Calculated properties

compound, space group, system, method, remark, result
W2SeTe3, "P2_1/m, monoclinic", -, HSE12s, -, calculated smallest direct gap 1.206 eV
CdIn2Se4, "Fmm2, orthorhombic", "tin substituting for indium (site 2 of 2), substitution level 1/8", r²SCAN, -, energy of substitution 1.43 eV
Ag6Cu, "R-3m, rhombohedral", "(11-20) face, 4.3 Å thin film", HSE, -, calculated band gap Eg 0.00 eV
Mg6Ag2Ga, "P-3m1, trigonal", -, r²SCAN, doubtful, electronic density of states near the Fermi level (within about 0.4 eV) 0.265 states/eV per atom
Sn4SeTe3, "P2/c, monoclinic", "arsenic substituting for selenium, substitution level 1/4", TM, -, calculated energy of the lowest unoccupied state relative to the highest occupied state 0.000 eV
Ru2RhCoAl4, "R3m, rhombohedral", "(11-20) face, 8.3 Å thin film", WC, -, calculated band gap Eg 0.00 eV
alpha-cristobalite GeO2, -, "platinum substituting for germanium, substitution level 1/8", GW (G0W0@r²SCAN), -, calculated energy of the lowest unoccupied state relative to the highest occupied state 2.606 eV
Sn5GeSe6, "C2/m, monoclinic", "neutral tin on the selenium site (site 1 of 2), cell size N_atoms = 36", GAM, doubtful, net spin magnetisation per cell 0.260 μ_B; largest atomic spin magnetic moment 0.032 μ_B